First-principles data

PdSn [P63/mmc] by PET-MAD-S 1.6 (machine-learned potential) -> formation enthalpy -0.49 eV per atom